reduced-density amorphous InGaZnO4 (ρ = 5.53 g cm⁻³), H atom (neighbours Zn at 1.66 Å (which has 3 O), Zn at 1.68 Å (3 O); nearest O at 2.76 and 2.76 Å) at two interstitial H from a split H2 (charge 0; as one H on metal and a hydroxyl; the metals nearest to either H are Zn at 1.7 Å, Zn at 1.7 Å, Zn at 2.3 Å, Ga at 2.4 Å and Ga at 2.6 Å)
functional: LAK on r2SCAN geometries
remark: such values missed their lab check, which had only other elements; a learned potential made the glass
C_Q(²H): 0.055 MHz
EFG asymmetry parameter η: 0.64

amorphous indium gallium oxide with an atomic In:Ga ratio of 1:5, H atom (of a hydroxyl; nearest O at 0.971 and 2.19 Å; its O has Ga at 2.19 Å (which has 6 O), In at 2.25 Å (5 O), In at 2.31 Å (6 O)) at interstitial H (charge +1; as a hydroxyl; nearest metals Ga at 2.5 Å, In at 2.6 Å, Ga at 2.6 Å, In at 2.6 Å and Ga at 2.7 Å)
functional: HSE06 on r2SCAN geometries
remark: such values missed their lab check, which had only other elements; a learned potential made the glass
C_Q(²H): 0.281 MHz
EFG asymmetry parameter η: 0.02

amorphous mixed oxide of indium, gallium and zinc in the atomic proportions 3:2:1, H atom (of a hydroxyl; nearest O at 1.000 and 1.67 Å; its O has Ga at 1.90 Å (which has 4 O), Zn at 2.00 Å (5 O)) at interstitial H (charge +1; as a hydroxyl; nearest metals Ga at 2.2 Å, Ga at 2.4 Å, Zn at 2.5 Å, In at 3.0 Å and In at 3.0 Å)
functional: DFT (r2SCAN)
remark: such values missed their lab check, which had only other elements; a learned potential made the glass
C_Q(²H): 0.191 MHz
EFG asymmetry parameter η: 0.15

amorphous Ga-Zn oxide (Ga:Zn = 1:2), H atom (of a hydroxyl; nearest O at 0.984 and 1.89 Å; its O has Ga at 1.91 Å (which has 4 O), Zn at 2.02 Å (4 O)) at interstitial H (charge +1; as a hydroxyl; nearest metals Ga at 2.5 Å, Zn at 2.5 Å, Zn at 2.8 Å, Ga at 3.0 Å and Zn at 3.3 Å)
functional: DFT (r2SCAN)
remark: such values missed their lab check, which had only other elements; a learned potential made the glass; includes a lasting rearrangement of the glass
C_Q(²H): 0.236 MHz
EFG asymmetry parameter η: 0.11

amorphous Ga-Zn oxide (Ga:Zn = 5:1), H atom (neighbours Ga at 1.68 Å (which has 4 O), Ga at 1.79 Å (4 O); nearest O at 2.43 and 2.60 Å) at an O vacancy holding two H (charge +2; as one H on metal and a hydroxyl; the missing O was bonded to 3 Ga; nearest metals Ga at 1.9 Å, Ga at 2.0 Å, Ga at 2.1 Å, Zn at 3.0 Å and Ga at 3.1 Å)
functional: DFT (r2SCAN)
remark: such values missed their lab check, which had only other elements; a learned potential made the glass
C_Q(²H): 0.070 MHz
EFG asymmetry parameter η: 0.35

amorphous indium gallium oxide with an atomic In:Ga ratio of 3:1, H atom (of a hydroxyl; nearest O at 0.972 and 2.37 Å; its O has In at 2.17 Å (which has 6 O), In at 2.20 Å (6 O)) at interstitial H (charge -1; as a hydroxyl; nearest metals In at 2.4 Å, In at 2.6 Å, In at 2.8 Å, In at 2.8 Å and In at 3.5 Å)
functional: DFT (r2SCAN)
remark: such values missed their lab check, which had only other elements; a learned potential made the glass; it may ionize in a larger cell; metals trap two of the electrons, and in HSE06 such forms are almost never as stable as charge +1; includes a lasting rearrangement of the glass
C_Q(²H): 0.280 MHz
EFG asymmetry parameter η: 0.06

amorphous mixed oxide of indium, gallium and zinc in the atomic proportions 1:3:6, H atom (neighbours Zn at 1.64 Å (which has 4 O), In at 1.95 Å (5 O); nearest O at 2.60 and 2.64 Å; H at 2.12 Å) at an O vacancy holding two H (charge 0; as two H on metals; the missing O was bonded to 3 In and 1 Zn; nearest metals Zn at 2.3 Å, In at 2.3 Å, In at 2.4 Å, In at 2.5 Å and In at 3.0 Å)
functional: DFT (r2SCAN)
remark: such values missed their lab check, which had only other elements; a learned potential made the glass
C_Q(²H): 0.053 MHz
EFG asymmetry parameter η: 0.46

amorphous In-Ga-Zn oxide (In:Ga:Zn = 5:1:3), H atom (neighbours Zn at 1.68 Å (which has 4 O), In at 1.89 Å (5 O); nearest O at 2.40 and 2.60 Å) at interstitial H (charge -1; as H on metal; nearest metals Zn at 1.7 Å, In at 1.9 Å, Zn at 2.6 Å, In at 3.2 Å and In at 3.3 Å)
functional: LAK on r2SCAN geometries
remark: such values missed their lab check, which had only other elements; a learned potential made the glass; usually not the lowest form at this charge; includes a lasting rearrangement of the glass
C_Q(²H): 0.065 MHz
EFG asymmetry parameter η: 0.29

amorphous indium zinc oxide with an atomic In:Zn ratio of 1:5, H atom (of a hydroxyl; nearest O at 0.982 and 1.84 Å; its O has Zn at 1.93 Å (which has 4 O), Zn at 1.97 Å (4 O)) at interstitial H (charge +1; as a hydroxyl; nearest metals Zn at 2.4 Å, Zn at 2.6 Å, Zn at 2.6 Å, Zn at 2.8 Å and Zn at 2.9 Å)
functional: DFT (r2SCAN)
remark: such values missed their lab check, which had only other elements; a learned potential made the glass; includes a lasting rearrangement of the glass
C_Q(²H): 0.240 MHz
EFG asymmetry parameter η: 0.05

amorphous indium zinc oxide with an atomic In:Zn ratio of 2:1, H atom (of a hydroxyl; nearest O at 0.988 and 1.77 Å; its O has In at 2.25 Å (which has 6 O), In at 2.26 Å (5 O), In at 2.39 Å (6 O)) at interstitial H (charge -1; as a hydroxyl; nearest metals In at 2.6 Å, In at 2.8 Å, In at 2.8 Å, In at 2.8 Å and In at 3.2 Å)
functional: DFT (r2SCAN)
remark: such values missed their lab check, which had only other elements; a learned potential made the glass; it may ionize in a larger cell; metals trap two of the electrons, and in HSE06 such forms are almost never as stable as charge +1; includes a lasting rearrangement of the glass
C_Q(²H): 0.223 MHz
EFG asymmetry parameter η: 0.01

amorphous mixed oxide of indium, gallium and zinc in the atomic proportions 2:3:1, H atom (neighbours Ga at 1.63 Å (which has 4 O); nearest O at 2.48 and 2.64 Å) at an O vacancy holding one H (charge -1; as H on metal; the missing O was bonded to 1 In, 2 Ga and 1 Zn; nearest metals Ga at 1.6 Å, Ga at 1.8 Å, Zn at 2.5 Å, In at 2.8 Å and Ga at 3.3 Å)
functional: LAK on r2SCAN geometries
remark: such values missed their lab check, which had only other elements; a learned potential made the glass; metals trap two of the electrons, and in HSE06 such forms are almost never as stable as charge +1
C_Q(²H): 0.057 MHz
EFG asymmetry parameter η: 0.11

amorphous mixed oxide of indium, gallium and zinc in the atomic proportions 1:2:1, H atom (of a hydroxyl; nearest O at 0.973 and 2.24 Å; its O has Ga at 1.90 Å (which has 4 O), In at 2.27 Å (6 O), In at 2.60 Å (6 O)) at interstitial H (charge -1; as a hydroxyl; nearest metals Ga at 2.5 Å, In at 2.7 Å, In at 3.0 Å, Ga at 3.1 Å and Zn at 3.1 Å)
functional: DFT (r2SCAN)
remark: such values missed their lab check, which had only other elements; a learned potential made the glass; it may ionize in a larger cell; metals trap two of the electrons, and in HSE06 such forms are almost never as stable as charge +1
C_Q(²H): 0.274 MHz
EFG asymmetry parameter η: 0.06

amorphous indium zinc oxide with an atomic In:Zn ratio of 1:3, H atom (of a hydroxyl; nearest O at 0.968 and 2.61 Å; its O has Zn at 1.99 Å (which has 4 O), In at 2.35 Å (6 O), Zn at 2.42 Å (5 O)) at interstitial H (charge -1; as a hydroxyl; nearest metals Zn at 2.4 Å, Zn at 2.7 Å, Zn at 2.7 Å, In at 2.8 Å and In at 2.9 Å)
functional: LAK on r2SCAN geometries
remark: such values missed their lab check, which had only other elements; a learned potential made the glass; it may ionize in a larger cell; metals trap two of the electrons, and in HSE06 such forms are almost never as stable as charge +1; includes a lasting rearrangement of the glass
C_Q(²H): 0.301 MHz
EFG asymmetry parameter η: 0.03

amorphous gallium zinc oxide with an atomic Ga:Zn ratio of 2:1, H atom (of a hydroxyl; nearest O at 0.973 and 2.07 Å; its O has Ga at 1.88 Å (which has 4 O), Ga at 1.93 Å (5 O)) at interstitial H (charge +1; as a hydroxyl; nearest metals Ga at 2.5 Å, Ga at 2.6 Å, Ga at 2.7 Å, Zn at 2.9 Å and Ga at 2.9 Å)
functional: LAK on r2SCAN geometries
remark: such values missed their lab check, which had only other elements; a learned potential made the glass; includes a lasting rearrangement of the glass
C_Q(²H): 0.269 MHz
EFG asymmetry parameter η: 0.09

amorphous indium gallium oxide with an atomic In:Ga ratio of 1:1, H atom (neighbours Ga at 1.55 Å (which has 3 O), In at 2.29 Å (5 O); nearest O at 2.60 and 2.63 Å) at interstitial H (charge -1; as H on metal; nearest metals Ga at 1.5 Å, In at 2.3 Å, Ga at 3.2 Å, In at 3.3 Å and Ga at 3.3 Å)
functional: HSE06 on r2SCAN geometries
remark: such values missed their lab check, which had only other elements; a learned potential made the glass; usually not the lowest form at this charge
C_Q(²H): 0.080 MHz
EFG asymmetry parameter η: 0.10

amorphous In-Ga oxide (In:Ga = 1:2), H atom (neighbours Ga at 1.56 Å (which has 4 O); nearest O at 2.42 and 2.55 Å) at interstitial H (charge -1; as H on metal; nearest metals Ga at 1.6 Å, In at 2.5 Å, Ga at 2.7 Å, Ga at 2.8 Å and In at 3.5 Å)
functional: HSE06 on r2SCAN geometries
remark: such values missed their lab check, which had only other elements; a learned potential made the glass; usually not the lowest form at this charge; includes a lasting rearrangement of the glass
C_Q(²H): 0.083 MHz
EFG asymmetry parameter η: 0.07

amorphous mixed oxide of indium, gallium and zinc in the atomic proportions 5:1:6, H atom (of a hydroxyl; nearest O at 0.969 and 2.54 Å; its O has Zn at 1.99 Å (which has 5 O), Zn at 2.05 Å (4 O)) at interstitial H (charge -1; as a hydroxyl; nearest metals Zn at 2.3 Å, Zn at 2.4 Å, Zn at 2.5 Å, In at 2.5 Å and Zn at 2.8 Å)
functional: HSE06 on r2SCAN geometries
remark: such values missed their lab check, which had only other elements; a learned potential made the glass; it may ionize in a larger cell; metals trap two of the electrons, and in HSE06 such forms are almost never as stable as charge +1
C_Q(²H): 0.290 MHz
EFG asymmetry parameter η: 0.04

amorphous Ga-Zn oxide (Ga:Zn = 1:1), H atom (neighbours Zn at 1.55 Å (which has 3 O), Zn at 2.20 Å (4 O); nearest O at 2.52 and 2.54 Å) at interstitial H (charge -1; as H on metal; nearest metals Zn at 1.6 Å, Zn at 2.2 Å, Zn at 2.4 Å, Zn at 2.8 Å and Ga at 2.8 Å)
functional: HSE06 on r2SCAN geometries
remark: such values missed their lab check, which had only other elements; a learned potential made the glass; usually not the lowest form at this charge; includes a lasting rearrangement of the glass
C_Q(²H): 0.074 MHz
EFG asymmetry parameter η: 0.04

amorphous gallium zinc oxide with an atomic Ga:Zn ratio of 1:5, H atom (neighbours Zn at 1.62 Å (which has 3 O), Zn at 1.68 Å (3 O); nearest O at 2.57 and 2.81 Å) at an O vacancy holding one H (charge +1; as H on metal; the missing O was bonded to 1 Ga and 2 Zn; nearest metals Zn at 1.7 Å, Zn at 1.8 Å, Ga at 2.9 Å, Zn at 3.0 Å and Zn at 3.5 Å)
functional: DFT (r2SCAN)
remark: such values missed their lab check, which had only other elements; a learned potential made the glass
C_Q(²H): 0.091 MHz
EFG asymmetry parameter η: 0.09

amorphous mixed oxide of indium, gallium and zinc in the atomic proportions 3:1:1, H atom (neighbours In at 1.75 Å (which has 4 O), Zn at 1.99 Å (4 O); nearest O at 2.41 and 2.51 Å) at an O vacancy with one H 2.2 Å away (charge -1; as H on metal; the missing O was bonded to 4 In; the metals nearest to the vacant site are In at 1.8 Å, In at 2.0 Å, In at 2.4 Å, In at 2.6 Å and In at 3.7 Å)
functional: HSE06 on r2SCAN geometries
remark: such values missed their lab check, which had only other elements; a learned potential made the glass; it may ionize in a larger cell; metals trap two of the electrons, and in HSE06 such forms are almost never as stable as charge +1
C_Q(²H): 0.058 MHz
EFG asymmetry parameter η: 0.17

amorphous mixed oxide of indium, gallium and zinc in the atomic proportions 2:1:3, H atom (neighbours Zn at 1.70 Å (which has 3 O), Zn at 1.80 Å (4 O); nearest O at 2.60 and 2.61 Å; H at 1.62 Å) at two interstitial H from a split H2 (charge 0; as one H on metal and a hydroxyl; the metals nearest to either H are Zn at 1.7 Å, Zn at 1.8 Å, Zn at 2.2 Å, In at 2.6 Å and In at 2.8 Å)
functional: DFT (r2SCAN)
remark: such values missed their lab check, which had only other elements; a learned potential made the glass
C_Q(²H): 0.049 MHz
EFG asymmetry parameter η: 0.36

amorphous indium gallium oxide with an atomic In:Ga ratio of 2:1, H atom (of a hydroxyl; nearest O at 0.973 and 2.00 Å; its O has In at 2.26 Å (which has 6 O), In at 2.32 Å (6 O)) at interstitial H (charge +1; as a hydroxyl; nearest metals In at 2.5 Å, Ga at 2.6 Å, In at 2.6 Å, Ga at 2.8 Å and In at 2.8 Å)
functional: LAK on r2SCAN geometries
remark: such values missed their lab check, which had only other elements; a learned potential made the glass
C_Q(²H): 0.269 MHz
EFG asymmetry parameter η: 0.04

amorphous mixed oxide of indium, gallium and zinc in the atomic proportions 1:3:2, H atom (neighbours Ga at 1.55 Å (which has 3 O); nearest O at 2.48 and 2.64 Å) at an O vacancy with one H 3.8 Å away (charge -1; as H on metal; the missing O was bonded to 3 Ga; the metals nearest to the vacant site are Ga at 1.4 Å, In at 2.1 Å, Zn at 2.4 Å, Ga at 3.3 Å and Ga at 3.4 Å)
functional: LAK on r2SCAN geometries
remark: such values missed their lab check, which had only other elements; a learned potential made the glass; metals trap two of the electrons, and in HSE06 such forms are almost never as stable as charge +1
C_Q(²H): 0.077 MHz
EFG asymmetry parameter η: 0.09

amorphous mixed oxide of indium, gallium and zinc in the atomic proportions 1:4:1, H atom (neighbours Ga at 1.57 Å (which has 4 O); nearest O at 2.52 and 2.61 Å) at an O vacancy with one H 2.6 Å away (charge -1; as H on metal; the missing O was bonded to 1 In and 2 Ga; the metals nearest to the vacant site are Ga at 1.4 Å, In at 1.9 Å, Ga at 2.1 Å, Zn at 3.1 Å and Ga at 3.4 Å)
functional: HSE06 on r2SCAN geometries
remark: such values missed their lab check, which had only other elements; a learned potential made the glass; metals trap two of the electrons, and in HSE06 such forms are almost never as stable as charge +1
C_Q(²H): 0.070 MHz
EFG asymmetry parameter η: 0.12